DFT results

compound & space group & theory & remark & energy of mixing ΔE$_{mix}$ (reference states: In$_{3}$GaSb$_{4}$ and In$_{3}$AlSb$_{4}$, both in space group I$\bar{4}$2m) [meV atom⁻¹] \\
\hline
indium aluminum gallium antimonide (In$_{6}$AlGaSb$_{8}$) & #38 & MS2 & doubtful: it includes the strain energy of another functional's geometry & 0.297 \\